DFT results

| Crystal | Symmetry | Theory | Remark | Result |
|---|---|---|---|---|
| Zr(0001) deposited on BaO-terminated BaZrO3(001) | - | r²SCAN+rVV10 | this method failed a lab check: a work of adhesion's change between two substrates | work of separation 1.42 J/m²; work of adhesion (at most twice the metal's surface energy) 1.42 J/m²; contact angle 106 degrees |
| P6/mmm VB2(10-11) on Cmcm HfGe2(010) | - | r²SCAN+rVV10 | - | work of separation 3.26 J/m²; shortest distance across 2.25 Å; contact potential 0.880 eV |
| Fm-3m PbF2(111) on P4/nmm ThOTe(001) | - | r²SCAN+rVV10 | - | work of separation 0.553 J/m²; shortest distance across 2.18 Å; interface dipole -0.741 eV |
| tetragonal ZnCN2(110)/cubic ZnSe(110) stack | - | r²SCAN+rVV10 with HSE06 band edges | - | valence offset (film less substrate) -1.03 eV; conduction offset (film less substrate) 1.55 eV |
| tetragonal Nb5Si3(110) on quartz-type AlAsO4(01-12) | - | r²SCAN+rVV10 with HSE06 band edges | this method failed a lab check: a barrier's change between two metals on one substrate | electron barrier 0.556 eV; hole barrier 5.68 eV |
| AuLa/ZrO2 stack | - | r²SCAN | a learned potential made the glass; this method failed a lab check: effective work function on HfO₂ | effective work function 3.63 eV |
| Fm-3m Li2O(111) on R-3c Ga2O3(01-12), fit 2 | - | r²SCAN+rVV10 with HSE06 band edges | - | valence offset (film less substrate) 1.25 eV; conduction offset (film less substrate) 3.28 eV |
| Ni(001) deposited on LaAlO3(11−20) | - | r²SCAN+rVV10 | this method failed a lab check: a work of adhesion's change between two substrates | work of separation 1.61 J/m²; work of adhesion (at most twice the metal's surface energy) 1.61 J/m²; contact angle 117 degrees |
| P4/mmm TiAlN2(110) [rock salt (100)] on Pnma Sb2Se3(101), fit 2 | - | r²SCAN+rVV10 | this method failed a lab check: work of separation | work of separation 0.867 J/m² |
| D019 Ti3Al(0001)/SiO2(101) [P4_12_12] | - | r²SCAN+rVV10 | - | shortest distance across 1.98 Å; interface dipole -1.75 eV |
| BaY2F8 (BYF) | C2/m, monoclinic | an optimally tuned hybrid (PBE-based) | - | tuned share of exact exchange at short range 42.9 %; spread of the Wannier function that it's tuned on 0.76 Å² |
| WGe2 on CdSe(0001) | - | r²SCAN with HSE06 band edges | this method failed a lab check: a barrier's change between two contacts on one III–V crystal; this method failed a lab check: a barrier's change between two nitrides or other such compounds on Si or Ge | electron barrier -0.605 eV; hole barrier 2.02 eV |
| Fm-3m TiN(100) on Fm-3m CaO(100) | - | r²SCAN+rVV10 | this method failed a lab check: work of separation | work of separation 0.632 J/m² |
| P42/mmc PtS(101) on Fm-3m CaF2(111) | - | r²SCAN+rVV10 | - | work of separation 0.596 J/m²; shortest distance across 2.07 Å; interface dipole 0.982 eV |
| I41/amd Sn(100) on F-43m SiGe(110) | - | r²SCAN+rVV10 with HSE06 band edges | this method failed a lab check: a barrier's change between two metals on one substrate | electron barrier 0.843 eV; hole barrier 0.166 eV |
| cubic InP(110)/rhombohedral BaTiO3(11-20) stack | - | r²SCAN+rVV10 with HSE06 band edges | - | valence offset (film less substrate) 3.14 eV; conduction offset (film less substrate) 0.857 eV |